amorphous In-Ga-Zn oxide (In:Ga:Zn = 1:2:1), 36 Ga atoms, defect-free, quenched sample 2; HSE06 on r2SCAN geometries (remark: such values missed their lab check; a learned potential made the glass); mean absolute ⁷¹Ga quadrupolar coupling constant C_Q over all sites: 16.1 MHz; magnitude of the ⁷¹Ga quadrupole coupling constant C_Q averaged over the 24 atoms with 4 O nearest neighbors: 15.8 MHz; magnitude of the ⁷¹Ga quadrupole coupling constant C_Q averaged over the 12 atoms with 5 O nearest neighbors: 16.6 MHz
bare TiN(100) slab, H2 adsorbed on a full inhibitor layer of 3-hexyne (bound by hexyne → C6H9* + ½ H2; 2.8 per nm²), 1.78 nm² cell; r2SCAN+rVV10; supercell dipole moment change due to adsorption, positive when the positive end points to the vacuum: 0.00 e Å; change in work function upon adsorption: 0.00 eV; ΔE<sub>ZPE</sub> of adsorption: 0.13 eV; entropy of adsorption in the harmonic approximation at 250 °C and 1 bar: -111 J/(mol K)
amorphous porous organosilicate (SiCOH) with a 2:3 molar ratio of methyl groups to silicon (Si<sub>27</sub>C<sub>18</sub>O<sub>45</sub>H<sub>54</sub> structural model), one H2 molecule; transition-state theory on rev-vdW-DF2 on r2SCAN+rVV10 geometries (remark: not checked against measurements; the glass is a bond-switching model; may be far too high, as there is hardly a barrier; uncertain by an order of magnitude or more; a real film may be far more permeable; in some cells a lower path may be missing, or the gas only turns or shifts at the saddle, or the top is approximate, as no saddle converged, or one of the path's saddles is unconfirmed, so the barrier may be too low); log₁₀[P/(mol m⁻¹ s⁻¹ Pa⁻¹)] for the dilute gas at 25 °C, 5-cell median: -11.0; log₁₀[P/(mol m⁻¹ s⁻¹ Pa⁻¹)] for the dilute gas at 200 °C, 5-cell median: -11.1; log₁₀[P/(mol m⁻¹ s⁻¹ Pa⁻¹)] for the dilute gas at 400 °C, 5-cell median: -11.0
2×1-reconstructed Si(100) slab with both atoms of every dimer singly Cl-terminated, O atom (in O4Ru; bonded to Ru, and to 2 Si of the surface; O-Ru 2.26 Å, O-surface Si 1.65 to 1.72 Å; one of 2 alike) of reacted RuO4 (split into Ru (on Si) and 4 × O (on Si)), coverage 0.85 per nm²; r2SCAN on r2SCAN+rVV10 geometries (remark: other products may be lower); initial-state Bader charge of O (no core hole): -1.58 e
Cu (Fm-3m, #225), [1-10]-oriented step edge on the (110) face, unreconstructed, one layer high, from the vicinal (5 5 -1) surface with terraces 8.9 Å wide; RPBE on rescaled PBEsol geometries (remark: rough, as it depends on the slab's thickness; such dipoles came out smaller than the few measured ones); step-induced dipole moment μ per edge repeat (μ > 0 lowers the work function): -0.015 D
Rh(111) with one atom added on the surface, reaction Rh* + 2 HCl(g) + PMe3(g) → RhCl2(PMe3)(g) + H2(g) at the added Rh atom (originally bonded to 3 Rh), 1.55 nm² cell; r2SCAN+rVV10 (remark: not checked against measurements; r2SCAN+rVV10's magnetism here may be an artefact); overall reaction energy per removed atom: -1.62 eV
polar orthorhombic (Pca21) ZrO2 with Ca on 3.12% of the cation sites and compensating vacancies on 1.56% of the O sites, clamped to the polar phase's (001) plane at +1% biaxial strain, in its own lowest orientation, one quasi-random Zr31CaO63 cell; LDA (remark: not checked against measurements); ΔE vs. polar Pca21 film: -5.0 meV per formula unit
gas-phase dissociative electron attachment e⁻ + Ge(OH)(OtBu) → Ge(OH) + OtBu⁻; r2SCAN-D4//ωB97X-D3(BJ) (remark: not checked against measurements); thermochemical threshold E<sub>th</sub>(0 K): 2.18 eV
gas-phase dissociative electron attachment e⁻ + MoEtCl → MoCl + C2H5⁻; CCSD(T)//ωB97X-D3(BJ) (remark: not checked against measurements); thermochemical threshold E<sub>th</sub>(0 K): 2.78 eV
isolated H⁰–Ge⁰ atom pair, lowest electronic state found; scalar-relativistic r2SCAN; E<sub>HOMO</sub> at R = 0.6 Å: -5.62 eV; E<sub>HOMO</sub> at R = 0.7 Å: -5.08 eV; E<sub>HOMO</sub> at R = 0.8 Å: -4.91 eV; E<sub>HOMO</sub> at R = 0.9 Å: -4.79 eV; E<sub>HOMO</sub> at R = 1 Å: -4.71 eV; E<sub>HOMO</sub> at R = 1.1 Å: -4.66 eV
layer of N adatoms on the Al-terminated (100) surface of RuAl, 1.07 nm² cell; rev-vdW-DF2 (remark: not checked against measurements; lies above a mixture of thinner and denser layers in rev-vdW-DF2); integral formation energy per adsorbate at 3.7 nm⁻², referred to gaseous N<sub>2</sub>: -0.62 eV; integral formation energy per adsorbate at 5.6 nm⁻², referred to gaseous N<sub>2</sub>: -0.66 eV; integral formation energy per adsorbate at 7.4 nm⁻², referred to gaseous N<sub>2</sub>: -0.69 eV; integral formation energy per adsorbate at 9.3 nm⁻², referred to gaseous N<sub>2</sub>: -0.72 eV
isolated Na⁰–Al⁰ atom pair, lowest electronic state found, relative to the separate atoms; scalar-relativistic CCSD(T) (remark: not checked against measurements); interaction energy ΔE<sub>int</sub> at 2.4 Å: -0.031 eV; interaction energy ΔE<sub>int</sub> at 2.6 Å: -0.450 eV
TaSi2 (P6222), Co on Ta's site, rich limits set by the pure elements or spontaneous vacancies, ignoring other compounds; PBEsol on r2SCAN geometries (remark: not checked against measurements); heat of solution of bulk cobalt at the Ta-rich limit: 1.88 eV; heat of solution of bulk cobalt at the Si-rich limit: 0.14 eV
GaN(0001) with H<sub>2</sub>O on one quarter of the topmost Ga atoms and OH on all the others, band of the torsion of OH bonded to Ga (the 2nd highest in wavenumber of 4 such; 2 modes per cell), 1.0 nm² cell; PBEsol (remark: not checked against measurements; the slab has an unscreened polarization field; rough, from few k-points); integrated IR absorption intensity per cell, summed over both in-plane polarisations: 250 km/mol
HfO<sub>2</sub>/SiO<sub>2</sub>/Si(001), O atom (bonded to 2 Si at 1.63 to 1.64 Å with an angle of 136°; 2.5 Å from the defect's centre; 0.6 Å into the amorphous SiO2 from the Si/SiO2 interface at the channel's upper face) at interstitial H (charge +1; 1.3 Å into the amorphous SiO2 from the Si/SiO2 interface at the channel's upper face) in a stack; PBEsol ΔSCF on HSE06 geometries (remark: atoms' shifts narrowly missed their lab check; one small model of the interface); core-hole screening contribution to the O 1s shift with respect to the same atom in the absence of the defect: -0.24 eV
reaction Ta(N(CH3)2)(NH2)* → Ta(HN(CH3)2)(NH)* on N-terminated ε-TaN(10-11); r2SCAN+rVV10//rev-vdW-DF2 (remark: the same calculation in rev-vdW-DF2 missed its lab check); activation energy from the adsorbed reactant: 1.64 eV